Calculations on LiMgSeI in R3m, rhombohedral with HSE06 yield a formation energy from the elements of -1.37 eV per atom. With HSE06, we obtain for La2Ir in Pnnm (remark: doubtful) a formation energy from the elements of -0.69 eV per atom. With r²SCAN, we obtain for ScBi3As4O16 in P2 a formation energy from the elements of -1.65 eV per atom. With PBEsol, we obtain for Sb₂OSe₂ in Cmc2₁, orthorhombic a formation energy from the elements of -0.53 eV per atom. With r²SCAN, we obtain for BaSrZnSb2 in Cmc21 a formation energy from the elements of -1.04 eV per atom. With PET-OMAD-S (machine-learned potential), we obtain for CaAg₂In in Fm-3m, cubic a formation energy from the elements of -0.32 eV per atom. With PET-MAD-S 1.6 (machine-learned potential), we obtain for SrCdSi in I-4m2, tetragonal a formation energy from the elements of -0.40 eV per atom. With SCAN, we obtain for Hf₂Ni₂AlSb in I-42d, tetragonal (remark: doubtful: it includes the strain energy of another functional's geometry) a formation energy from the elements of -0.76 eV per atom. With RPA@r2SCAN, we obtain for Li₂CuSbS₄ in I-4, tetragonal a formation energy from the elements of -0.84 eV per atom. With TM, we obtain for La₅Si in Cmmm, orthorhombic (remark: doubtful: it includes the strain energy of another functional's geometry) a formation energy from the elements of -0.18 eV per atom. Calculations on NaTl2AlF6 in Fm-3m with HSE06 yield a formation energy from the elements of -2.84 eV per atom. With SevenNet-l3i5 (machine-learned potential), we obtain for RbCdInBr₆ in P312, trigonal a formation energy from the elements of -1.17 eV per atom. Calculations on Cs₂KRbTe₂ in P-4m2, tetragonal with r²SCAN yield a formation energy from the elements of -1.21 eV per atom. With PET-OMat-S (machine-learned potential), we obtain for Hg₂Cd₂S₃Te in R3m, rhombohedral a formation energy from the elements of -0.36 eV per atom. Calculations on HfZrVN₃ in P6₃mc, hexagonal with optB88-vdW (remark: doubtful: it includes the strain energy of another functional's geometry) yield a formation energy from the elements of -1.64 eV per atom. Calculations on CoNiW2P4 in P-3m1 with SevenNet-0 (machine-learned potential) yield a formation energy from the elements of -0.51 eV per atom. With PBEsol+D3(BJ), we obtain for Be₂Ge₂PBiAs₂ in C2, monoclinic a formation energy from the elements of -0.03 eV per atom. With PET-OMat-S (machine-learned potential), we obtain for ZnAgAl₂ in P4/mmm, tetragonal a formation energy from the elements of 0.01 eV per atom. Calculations on Ag₂ZnPbS₄ in I-4, tetragonal with r2SCAN+SOC (remark: doubtful: it includes the strain energy of another functional's geometry) yield a formation energy from the elements of -0.37 eV per atom. Calculations on MgInGaTe4 in I-4 with PET-OMat-S (machine-learned potential) yield a formation energy from the elements of -0.50 eV per atom. With SCAN+rVV10, we obtain for TiTaWAl in F-43m, cubic a formation energy from the elements of -0.23 eV per atom. With TPSS, we obtain for WMoPt₄ in P4/mmm, tetragonal a formation energy from the elements of -0.31 eV per atom. With r2SCAN+rVV10, we obtain for Ta2W2Ti in I4mm a formation energy from the elements of 0.00 eV per atom. With HSE06, we obtain for Ti₂NbAl₃ in Cmmm, orthorhombic a formation energy from the elements of -0.45 eV per atom. With PBEsol, we obtain for BaZnOTe in P6₃mc, hexagonal a formation energy from the elements of -1.68 eV per atom. Calculations on In₃Al₃P₅As in P3m1, trigonal with r²SCAN yield a formation energy from the elements of -0.51 eV per atom. With LDA, we obtain for V₆IrNi in Pm-3, cubic a formation energy from the elements of -0.33 eV per atom. Calculations on Ir₃RhP₄S₄ in R3, rhombohedral with SCAN (remark: doubtful: it includes the strain energy of another functional's geometry) yield a formation energy from the elements of -0.90 eV per atom. With PBEsol+D3(BJ), we obtain for Li₂BiIO₆ in Fm-3m, cubic (remark: doubtful: it includes the strain energy of another functional's geometry) a formation energy from the elements of -0.88 eV per atom. Calculations on GaZn₂SbSO₅ in P1, triclinic with r2SCAN+D3(BJ) (remark: doubtful: it includes the strain energy of another functional's geometry) yield a formation energy from the elements of -1.45 eV per atom. Calculations on Rb₂SnCl₄Br₂ in I4/mmm, tetragonal with r2SCAN+rVV10+SOC (remark: doubtful: it includes the strain energy of another functional's geometry) yield a formation energy from the elements of -1.75 eV per atom. With HSE06, we obtain for BaNb2O6 in C2/m a formation energy from the elements of -3.01 eV per atom.